Simulation summary

| compound | functional | remark | migration barrier of the Mo self-interstitial (along [33-1]) [eV] |
|---|---|---|---|
| Mo self-diffusion along the Σ19 (116)[1-10] symmetric tilt grain boundary in bcc Mo | PBEsol | the same calculation in r2SCAN missed its lab check; may depend on the cell's width | 2.72 |